{"formula": "ZrRbCsF6", "sg": "#146", "xc": "r²SCAN", "formation energy [eV/atom]": -3.65}
{"formula": "Ga4Rb2O7", "sg": "#162", "xc": "r²SCAN", "formation energy [eV/atom]": -2.00}
{"formula": "PtNa2S2", "sg": "#36", "xc": "r2SCAN+rVV10", "formation energy [eV/atom]": -1.01}
{"formula": "AlAgSi2P4", "sg": "#121", "xc": "HSEsol", "formation energy [eV/atom]": -0.26}
{"formula": "MnCsI3", "sg": "#194", "xc": "r2SCAN+rVV10", "formation energy [eV/atom]": -1.24}
{"formula": "ZrMnTe3", "sg": "#148", "xc": "r2SCAN+rVV10", "formation energy [eV/atom]": -0.79}
{"formula": "Cr2KTe2", "sg": "#139", "xc": "GGA-PBE", "formation energy [eV/atom]": -0.30}
{"formula": "MoAl3O6", "sg": "#148", "xc": "HSE", "formation energy [eV/atom]": -2.78}